Simulation summary

[r2SCAN+SOC] TaRh (P4/mmm), (101) surface, 18.2 Å film: density of states within about 0.2 eV of the Fermi energy = 0.722 states/eV per atom
[MACE-MPA-0 (machine-learned potential)] CrIr2Rh (I-4m2): formation enthalpy = -0.13 eV atom⁻¹
[PET-MAD-S 1.6 (machine-learned potential)] ordered In0.5Ga0.5Se0.125Te0.875 (Pm), point defect Se_Ga× (site 3 of 4), 32-atom cell, chemical potentials of the pure elements (remark: doubtful: it includes the strain energy of another functional's geometry): formation energy = 1.97 eV
[LDA] rock-salt baria (Fm-3m): bulk modulus = 86 GPa [experiment: bulk modulus 74.06 GPa (298 K, isothermal)]